First-principles data

Task: estimate the PET-OMAD-S (machine-learned potential) result for Bi replacing Te (BiTe) (site 1 of 2) in PtSnS₃Te in No. 8 (1-in-4 replacement) (remark: doubtful: it includes the strain energy of another functional's geometry).
Answer: substitution energy E_sub 0.17 eV

Q: What does DFT-HSE06 give for Zn replacing In (ZnIn) (next to 2 In and 10 Sr) in In₃Sr₇O₂ in No. 10 (1-in-6 replacement) (remark: doubtful: it includes the strain energy of another functional's geometry)?
A: The substitution energy E_sub is 1.14 eV.

Q: What does optB88-vdW give for Sc replacing Cu (ScCu) in 2H-AlCuO₂ (1-in-8 replacement) (remark: doubtful: it includes the strain energy of another functional's geometry)?
A: The substitution energy E_sub is -1.41 eV.

Task: estimate the SG4 result for Br replacing C (BrC) in 2H-SiC (1-in-36 replacement).
Answer: substitution energy E_sub 7.26 eV